Simulation summary

PtMg2Li [Fm-3m, #225], (111) in-plane biaxial strain of +2% by GGA-PBE -> DOS within ~0.2 eV of E_F 0.372 states/eV per atom, mean magnitude of the group velocity on the Fermi surface 8.113 10⁵ m/s, energy relative to the unstrained structure 6.450 meV per atom, mean in-plane stress (negative in compression) 3.063 GPa
GaB3N2P2 [Cm, #8] by PBE+D3(BJ) -> DOS within ~0.2 eV of E_F 0.152 states/eV per atom
Ti2Hf2CN3 [R-3m, #166], uniaxially strained by +4.5% along [0001] by rev-vdW-DF2 -> DOS within ~0.2 eV of E_F 0.352 states/eV per atom
IrMnCaP2 [I-4m2, #119], keeping the CaMnCoP2 lattice by GGA-PBEsol -> DOS within ~0.2 eV of E_F 0.565 states/eV per atom
TaSn2S4Se2 [P-3m1] by LDA -> DOS within ~0.2 eV of E_F 0.257 states/eV per atom
Nb3TaC2N2 [I4/mmm, #139], (001) in-plane biaxial strain of -0.5% by vdW-DF-cx -> DOS within ~0.2 eV of E_F 0.416 states/eV per atom
hcp Cu, relaxed from P-3m1 by r2SCAN+D3(BJ) -> DOS within ~0.2 eV of E_F 0.318 states/eV per atom, mean magnitude of the group velocity on the Fermi surface 10.01 10⁵ m/s
BaSrNb2O6 [P4/mmm], +6.75% shear strain between [110] and [001] by GGA-PBE -> DOS within ~0.2 eV of E_F 0.258 states/eV per atom
In2Ag [I4/mmm, #139] by AM05 -> DOS within ~0.2 eV of E_F 0.418 states/eV per atom, mean magnitude of the group velocity on the Fermi surface 11.72 10⁵ m/s
Si3CGe2 [P3m1, #156], (0001) biaxial strain, ε_∥ = -4.5%, ε_⊥ = 0 by PW91 -> DOS within ~0.2 eV of E_F 0.221 states/eV per atom
NiZnN2Cl2 [Amm2] by rev-vdW-DF2 -> DOS within ~0.2 eV of E_F 0.418 states/eV per atom
Zr3Hf2N5 [C2/m, #12], applied [001]–[010] shear of +3% by r²SCAN -> DOS within ~0.2 eV of E_F 0.309 states/eV per atom
W2CSi [R-3m, #166] by GGA-PBEsol -> DOS within ~0.2 eV of E_F 0.622 states/eV per atom, mean magnitude of the group velocity on the Fermi surface 5.146 10⁵ m/s
VWSeTe3 [P3m1, #156], (0001) in-plane biaxial strain of +2.4% by rev-vdW-DF2 -> DOS within ~0.2 eV of E_F 0.229 states/eV per atom, spin polarization P close to the Fermi level -32.91 %, largest local spin magnetic moment μ_spin 0.905 μB, energy relative to the unstrained structure 11.78 meV per atom, mean in-plane stress (negative in compression) 3.272 GPa
Ru2PtNi [C2/m], on the lattice of Fe2PtNi by GGA-PBEsol -> DOS within ~0.2 eV of E_F 1.345 states/eV per atom, mean magnitude of the group velocity on the Fermi surface 3.264 10⁵ m/s
CuS [P4_2/mmc, #131], ε = +1% along [110], all other strain components zero by LDA -> DOS within ~0.2 eV of E_F 0.362 states/eV per atom, mean magnitude of the group velocity on the Fermi surface 6.663 10⁵ m/s, energy relative to the unstrained structure 0.443 meV per atom, axial stress under uniaxial loading (tensile positive) 0.777 GPa